Calculated properties

amorphous HfO$_{2}$ with 6.7 OH/nm² after adsorption of 1.7 HCl/nm², 1.20 nm² cell by r2SCAN+rVV10 (remark: a rebuilt layer, which a real surface needn't reach; one patch of a glass that a learned potential made) -> number of severed backbonds in the slab cell 4
clean GaAs(110) surface after uptake of 17.7 F atoms/nm², 1.35 nm² cell by r2SCAN+rVV10 (remark: a rebuilt layer, which a real surface needn't reach) -> number of severed backbonds in the slab cell 19
4H-SiC(000-1) (top C atoms each bonded to one H) after replacing 6.1 H/nm² with I, 0.98 nm² cell by r2SCAN+rVV10 (remark: on the hexagonally stacked one of this polytype's two terraces) -> number of severed backbonds in the slab cell 0
Si(111)-(2×2) with adatoms and rest atoms and 7.8 HCl nm⁻² adsorbed on the initially clean surface, 1.53 nm² cell by r2SCAN+rVV10 (remark: a rebuilt layer, which a real surface needn't reach) -> number of severed backbonds in the slab cell 12
diamond(100)-(2×1), with one H on each dimer atom, after adsorbing 2.0 O per nm², 1.01 nm² cell by r2SCAN+rVV10 (remark: a rebuilt layer, which a real surface needn't reach) -> number of severed backbonds in the slab cell 1
originally adsorbate-free bixbyite In$_{2}$O$_{3}$(111) following oxygen-to-fluorine exchange (3.4 O removed per nm², 2 F added per O removed), 1.78 nm² cell by r2SCAN+rVV10 -> number of severed backbonds in the slab cell 0